Simulation summary

Crystal; Space group; Case; Functional; Remark; Result
Cu₇Al; R3̄m; ε_biax = -0.8% in the (112̄0) plane; EAM (force field); -; "energy relative to the unstrained cell 1.220 meV/atom; mean in-plane stress, positive in tension -2.017 GPa"
ordered AlAs₀.₅Sb₀.₅; R3m; ε_biax = +0.8% in the (0001) plane; PET-OMat-S+D3(BJ) (machine-learned potential); -; "energy relative to the unstrained cell 1.259 meV/atom; mean in-plane stress, positive in tension 0.994 GPa"
ordered Hf₀.₇₅Zr₀.₂₅O₂; I4̄2m; ε_biax = +1.5% in the (100) plane; DFT (PBE); -; "energy relative to the unstrained cell 5.382 meV/atom; mean in-plane stress, positive in tension 5.266 GPa"
α-AlF₃; -; ε_biax = +3% in the (0001) plane; DFT (PBEsol); -; energy relative to the unstrained cell 3.302 meV/atom
In3GaP4; R3m; -1.6% biaxial strain in the (0001) plane; GFN1-xTB (tight binding); -; "energy relative to the unstrained cell 5.243 meV/atom; mean in-plane stress, positive in tension -2.083 GPa"
ordered W₀.₅Mo₀.₅N; Imm2; under uniaxial strain of +2% in the [100] direction, other dimensions fixed; PET-OMAD-S (machine-learned potential); -; "energy relative to the unstrained cell 6.038 meV/atom; uniaxial stress, positive in tension 9.472 GPa"
ferroelectric LiNbO3; R3c; -0.75% biaxial strain in the (0001) plane; MACE-MPA-0 (machine-learned potential); -; "energy relative to the unstrained cell 0.806 meV/atom; mean in-plane stress, positive in tension -1.554 GPa"
YLaCl₆; P6̄; ε_biax = +2% in the (0001) plane; DFT (PBEsol); -; "energy relative to the unstrained cell 1.516 meV/atom; mean in-plane stress, positive in tension 0.756 GPa"
ordered W₀.₅Mo₀.₅Se₂; -; freestanding sheet, uniaxial ΔL/L_0 = -0.75% along the in-plane direction orthogonal to a shortest lattice vector; GFN1-xTB (tight binding); -; "energy relative to the unstrained cell 0.502 meV/atom; uniaxial stress, positive in tension -0.685 N/m"
ordered Hf₀.₅Ti₀.₅N; P6̄m2; ε_biax = -2% in the (101̄0) plane; DFT (PBEsol); doubtful; energy relative to the unstrained cell 17.50 meV/atom
TiPBr; P6̄m2; +1.5% biaxial strain parallel to (0001), zero out-of-plane strain; rVV10; -; "energy relative to the unstrained cell 4.689 meV/atom; mean in-plane stress, positive in tension 2.065 GPa"
ordered Y₃In₀.₅Al₀.₅N₄; C2/m; under uniaxial strain of +1.5% in the [100] direction, other dimensions fixed; DFT (PBEsol); -; "energy relative to the unstrained cell 3.132 meV/atom; uniaxial stress, positive in tension 4.988 GPa"
cubic SrTiO₃; Pm3̄m; uniaxially strained by -1% along [001]; DFT (PBEsol); -; "energy relative to the unstrained cell 1.222 meV/atom; uniaxial stress, positive in tension -3.165 GPa"
LaZn₂; Imma; ε_biax = -0.8% in the (001) plane; PET-OMAD-S (machine-learned potential); doubtful: it relaxed to a cell whose proportions differ from the given one's by over 8%; "energy relative to the unstrained cell 0.940 meV/atom; mean in-plane stress, positive in tension -0.944 GPa"
ordered Hf₀.₂₅Ti₀.₇₅O₂; P4̄m2; sheared by +6.75% between the [110] and [001] axes; GFN1-xTB (tight binding); doubtful: the cells may differ in a second way, such as a distortion that only some of them made, so their differences needn't come from the stated change; energy relative to the unstrained cell -4.873 meV/atom
AuCuSn₂; P3̄m1; ε_biax = -1.6% in the (101̄0) plane; PET-MAD-S 1.6 (machine-learned potential); -; "energy relative to the unstrained cell 3.776 meV/atom; mean in-plane stress, positive in tension -1.854 GPa"
Ni₄ZnO₅; Immm; ε_biax = -0.75% in the (001) plane; PET-OMat-S (machine-learned potential); -; "energy relative to the unstrained cell 1.018 meV/atom; mean in-plane stress, positive in tension -2.318 GPa"
willemite-II Si₃N₄; -; ε_biax = -2% in the (001) plane; DFT (PBEsol); -; "energy relative to the unstrained cell 8.524 meV/atom; mean in-plane stress, positive in tension -6.894 GPa"
ordered Sc₀.₂₅In₀.₂₅Al₀.₅N; Pm; uniaxially strained by +1.2% along [010]; DFT (PBE); -; "energy relative to the unstrained cell 1.190 meV/atom; uniaxial stress, positive in tension 2.485 GPa"
MoCrO₅S; Pm; -1.5% biaxial strain parallel to (001), zero out-of-plane strain; DFT (LDA); doubtful: it relaxed to a cell whose proportions differ from the given one's by over 8%; "energy relative to the unstrained cell 3.544 meV/atom; mean in-plane stress, positive in tension -2.564 GPa"
ordered Cs₀.₅Rb₀.₅CdF₃; Fm3̄m; under uniaxial strain of +2% in the [111] direction, other dimensions fixed; PW91; -; "energy relative to the unstrained cell 1.584 meV/atom; uniaxial stress, positive in tension 1.470 GPa"
NiPS3; -; sheet, +4.5% biaxial strain in its plane; PET-OMAD-S (machine-learned potential); -; "energy relative to the unstrained cell 37.43 meV/atom; mean in-plane stress, positive in tension 4.343 N/m"
ZrNbCN; P4/mmm; ε_biax = +1.2% in the (001) plane; PET-OMat-S (machine-learned potential); -; "energy relative to the unstrained cell 6.306 meV/atom; mean in-plane stress, positive in tension 6.903 GPa"
Ti2N2O; Cmc21; +1% uniaxial strain along [100]; DFT (LDA); -; "energy relative to the unstrained cell 0.540 meV/atom; uniaxial stress, positive in tension 1.100 GPa"
ordered Cd₀.₅Zn₀.₅WO₄; P2; uniaxially strained by +0.8% along [001]; CHGNet 0.3.0 (machine-learned potential); -; "energy relative to the unstrained cell 0.312 meV/atom; uniaxial stress, positive in tension 1.014 GPa"
Bi5SbTe9; -; sheet, -1% biaxial strain in its plane; MACE-MPA-0 (machine-learned potential); -; "energy relative to the unstrained cell 1.434 meV/atom; mean in-plane stress, positive in tension -0.692 N/m"
brannerite-type ZnV₂O₆; -; ε_biax = -2.4% in the (001) plane; DFT (r2SCAN); doubtful; energy relative to the unstrained cell 8.430 meV/atom
ordered MoS₁.₂₅Se₀.₇₅; P3m1; ε_biax = +2.4% in the (0001) plane; GFN1-xTB (tight binding); doubtful: it relaxed to a cell whose proportions differ from the given one's by over 8%; "energy relative to the unstrained cell 11.28 meV/atom; mean in-plane stress, positive in tension 3.853 GPa"
ordered In₀.₅Ga₀.₃₇₅Al₀.₁₂₅N; Pm; ε_biax = +2% in the (001) plane; PET-OMAD-S (machine-learned potential); -; "energy relative to the unstrained cell 7.744 meV/atom; mean in-plane stress, positive in tension 4.675 GPa"
ordered W₀.₅Mo₀.₅SSe; P6̄m2; ε_biax = -1% in the (0001) plane; PET-OMAD-S+D3(BJ) (machine-learned potential); -; "energy relative to the unstrained cell 3.050 meV/atom; mean in-plane stress, positive in tension -2.875 GPa"
ordered Hf₀.₂₅Zr₀.₂₅Ti₀.₅N; Pmmm; ε_biax = +1.6% in the (010) plane; MACE-MPA-0 (machine-learned potential); -; "energy relative to the unstrained cell 9.307 meV/atom; mean in-plane stress, positive in tension 8.237 GPa"
Cd₅HgS₃Te₃; P3m1; ε_biax = +2% in the (112̄0) plane; DFT (PBE); -; "energy relative to the unstrained cell 4.286 meV/atom; mean in-plane stress, positive in tension 1.252 GPa"